r²SCAN gives Lu2GeI2 (R-3m, no. 166) a bulk modulus B0 of 20 GPa. r2SCAN+rVV10 gives In3SbSe2 (I4/mmm, no. 139) a shear modulus G of 29 GPa and an elastic modulus (E) of 74 GPa. r²SCAN gives Ba3ZnO4 (R-3c) a formation enthalpy of -2.50 eV per atom. r²SCAN predicts that a (131)-oriented SrAgGe2 surface (Cmcm, no. 63) has a work function φ of 3.57 eV. r²SCAN predicts that Ti3NbAl2 (P-3m1, no. 164) has a ρ of 4.85 g cm⁻³, a formation energy with respect to competing phases of 1 meV per atom, a crystal binding energy relative to isolated atoms of 4.97 eV per atom and a Fermi-level density of states of 0.98 per eV per atom. r²SCAN predicts that the (102) surface of CaMgO2 (Pmmn) has a surface energy of 0.84 J/m^2. r²SCAN predicts that AgFeV2O7 (P-1, no. 2) has a shear modulus G of 36 GPa and an elastic modulus (E) of 96 GPa. r²SCAN predicts that the (104) surface of DyIr2Si2 (P4/nmm) has a surface energy of 1.90 J/m^2. linear response in PBEsol gives In2Ga (I4/mcm, no. 140) an EPC constant λ of 1.04. r2SCAN+U gives TmCoO3 (Pnma) a ρ of 9.22 g cm⁻³ and a formation energy with respect to competing phases of 1 meV per atom. HSE predicts that Cs2Pd3S4 (Fmmm, no. 69) (temperature: 300) has a κL along the highest-κL direction (BTE, HSE06, 300 K) of 4.22 W/m-K, an average lattice thermal conductivity without isotope scattering at 300 K from the Boltzmann transport equation using HSE06 of 2.88 W/m-K, a four-phonon scattering fraction for heat-carrying phonons at 300 K (BTE, HSE06) of 19.9 %, a phonon MFP at 50% of cumulative κL at 300 K from the HSE06 Boltzmann transport equation of 14.8 nm, a BTE-calculated a-axis lattice thermal conductivity κL at T = 300 K at the HSE06 level of 4.22 W/m-K and a HSE06-BTE κl ∥ b at 300 K of 3.62 W/m-K. r²SCAN gives TiNbB4 (Immm, no. 71) a net spin moment of 0.00 Bohr magnetons per atom. r²SCAN gives Al5Si (P4/mmm, no. 123) an intrinsic resistivity at 300 K of 4.7 μΩ·cm. optB86b-vdW predicts that HgSbAs (P3m1, no. 156) has a mean atomic volume of 26.5 Å3/atom. r²SCAN gives a (120)-oriented Cd5OS4 surface (I-4, no. 82) a surface energy of 0.50 J/m^2. r2SCAN+rVV10 gives Ag2HgGeSe4 (I-4, no. 82) a mean atomic volume of 26.2 Å3/atom.